Simulation summary

HSE06 ΔSCF on r²SCAN+rVV10 geometries run on α-cristobalite SiO2 (101) with a trimethylsiloxy grafting density of 2.4 nm⁻² and a surface OH density of 2.4 nm⁻², surface O atom (bonded to Si, and to Hf of the adsorbate; 3.3 Å below the adsorbate-free surface's top heavy atom) beside the adsorbed product of the step O-H* + HfCl4 → O-HfCl3* + HCl, adsorption density 0.61 nm⁻² (remark: its lab check passed, but had no case like this; one of several forms of this termination; the product may have lower forms) finished: O 1s XPS peak position on a binding-energy scale zeroed at the adsorbate-free surface's vacuum level and calibrated with one measured line = 536.81 eV, ΔE_B(O 1s) relative to the substrate line = -0.42 eV
PBEsol ΔSCF on r²SCAN+rVV10 geometries run on hydroxylated monoclinic ZrO2(-111), with 4.5 bridging OH per nm², surface O atom (bonded to H and 3 Zr; donating an H bond to O; 1.3 Å below the adsorbate-free surface's top heavy atom) beside reacted tBuCOOH (split into C5H9O2 (on Zr) and H (on O)), coverage 0.75 per nm² (remark: its lab check passed, but had no case like this; other products may be lower) finished: O 1s XPS peak position on a binding-energy scale zeroed at the adsorbate-free surface's vacuum level and calibrated with one measured line = 536.20 eV, ΔE_B(O 1s) relative to the substrate line = 1.37 eV
r²SCAN ΔSCF on r²SCAN+rVV10 geometries run on amorphous Al2O3 with a surface OH density of 7.2 nm⁻², surface O atom (bonded to H and Al, and to Si of the adsorbate; level with the adsorbate-free surface's top heavy atom) beside intact adsorbed Si(nPr)Cl3, adsorption density 0.90 nm⁻² (remark: its lab check passed, but had no case like this; one small patch, and a learned potential made the glass; the surface is metastable, as it has a lower form; at best metastable, as a reacted form is lower; a bond of the surface opens) finished: O 1s XPS peak position on a binding-energy scale zeroed at the adsorbate-free surface's vacuum level and calibrated with one measured line = 538.83 eV, ΔE_B(O 1s) relative to the substrate line = 2.80 eV, initial-state contribution to the substrate-referenced oxygen 1s binding-energy shift = 2.27 eV, final-state (screening) contribution to the O 1s binding energy shift from the substrate line = 0.53 eV
RPBE ΔSCF on r²SCAN+rVV10 geometries run on bare Ir(111), O atom (in Cl3OW; bonded to W, and to Ir of the surface) of reacted WOCl4 (split into Cl3OW (on Ir) and Cl (on Ir)), coverage 0.98 per nm² (remark: its lab check passed, but had no case like this; other products may be lower) finished: O 1s XPS peak position on a Fermi-referenced binding-energy scale calibrated with one measured line = 530.33 eV
r²SCAN ΔSCF on r²SCAN+rVV10 geometries run on La2O3(0001) (hexagonal, hydroxylated, 10.0 OH/nm²), surface O atom (bonded to H and 3 La; 0.3 Å below the surface's top heavy atom; one of 10 alike) (remark: its lab check passed, but had no case like this; one of several forms of this termination; the surface is metastable, as it has a lower form; a little less sure, as it converged slowly) finished: O 1s binding energy (referenced to the vacuum level, calibrated to one measured line) = 534.66 eV
r²SCAN ΔSCF on r²SCAN+rVV10 geometries run on amorphous HfO2 with a surface OH density of 6.7 nm⁻², O atom (bonded to C, and to Hf of the surface) of intact adsorbed HCOOH, adsorption density 0.84 nm⁻² (remark: its lab check passed, but had no case like this; one small patch, and a learned potential made the glass; at best metastable, as a reacted form is lower; less sure, as electrons probably drifted into a level that the hole pulls down) finished: O 1s XPS peak position on a binding-energy scale zeroed at the adsorbate-free surface's vacuum level and calibrated with one measured line = 537.60 eV, ΔE_B(O 1s) relative to the substrate line = 3.25 eV, final-state (screening) contribution to the O 1s binding energy shift from the substrate line = 1.39 eV
r²SCAN ΔSCF on r²SCAN+rVV10 geometries run on Si0.5Ge0.5(100)-(2×1):H with one H per dimer atom, O atom (bonded to 2 Si of the surface) of reacted MoO2Cl2 (split into Cl2HMoO (with H from the slab, on Ge) and O (on Si)), adsorption density 0.82 nm⁻² (remark: its lab check passed, but had no case like this; one random arrangement of the alloy; other products may be lower) finished: O 1s XPS peak position on a binding-energy scale zeroed at the adsorbate-free surface's vacuum level and calibrated with one measured line = 535.76 eV
r²SCAN ΔSCF on r²SCAN+rVV10 geometries run on bare amorphous InGaZnO4, surface O atom (bonded to 2 Ga, and to In of the adsorbate; 0.3 Å below the adsorbate-free surface's top heavy atom) beside intact adsorbed (3-dimethylaminopropyl)dimethylindium, coverage 0.86 per nm² (remark: its lab check passed, but had no case like this; one small patch, and a learned potential made the glass; partly dissociated, with a bond stretched by over 18%; at best metastable, as a reacted form is lower) finished: O 1s XPS peak position on a binding-energy scale zeroed at the adsorbate-free surface's vacuum level and calibrated with one measured line = 536.10 eV, ΔE_B(O 1s) relative to the substrate line = 0.06 eV, initial-state contribution to the substrate-referenced oxygen 1s binding-energy shift = -0.03 eV, final-state (screening) contribution to the O 1s binding energy shift from the substrate line = 0.09 eV
r²SCAN ΔSCF on r²SCAN+rVV10 geometries run on OH-terminated Si(111) (one OH per surface Si atom), O atom (in ClMoO2; bonded to Mo; accepting an H bond from O; one of 2 alike) of the adsorbed product of the step O-H* + MoO2Cl2 → O-MoO2Cl* + HCl, adsorption density 0.87 nm⁻² (remark: its lab check passed, but had no case like this; an idealized termination; the product may have lower forms; less sure, as electrons probably drifted into a level that the hole pulls down) finished: O 1s XPS peak position on a binding-energy scale zeroed at the adsorbate-free surface's vacuum level and calibrated with one measured line = 535.39 eV
PBEsol ΔSCF on r²SCAN+rVV10 geometries run on pristine molybdenum (110) substrate, O atom (in C8H10O2Ru; bonded to C, and to 2 Mo of the surface) of reacted tricarbonyl(2,3-dimethylbutadiene)ruthenium (split into C8H10O2Ru (on Mo) and CO (on Mo)), adsorption density 0.89 nm⁻² (remark: its lab check passed, but had no case like this; other products may be lower) finished: O 1s XPS peak position on a Fermi-referenced binding-energy scale calibrated with one measured line = 531.44 eV
HSE06 ΔSCF on r²SCAN+rVV10 geometries run on 4H-SiC(0001), with one OH on each top Si atom, surface O atom (bonded to Si; accepting 2 H bonds from O; level with the adsorbate-free surface's top heavy atom) beside reacted 1,3-dimethylimidazol-2-ylidene (turned into C5H9N2 (with H from the slab, with no bond to the surface)), coverage 1.02 per nm² (remark: an idealized termination; other products may be lower) finished: O 1s XPS peak position on a binding-energy scale zeroed at the adsorbate-free surface's vacuum level and calibrated with one measured line = 533.96 eV
LAK ΔSCF on r²SCAN geometries run on amorphous Al2O3 layer contacted on both sides by Ru(0001), O atom (bonded to 2 Al at 1.74 to 1.79 Å and 1 Ru at 2.11 Å; 2.1 Å into the amorphous Al2O3 from the electrode's outer plane) in a stack (remark: atoms' shifts narrowly missed their lab check; one small model of the interface; the stack has a lower, rebuilt form; the oxide's binding energies are probably too high) finished: Fermi-level-referenced O 1s binding energy (calibrated with one measured line) = 530.48 eV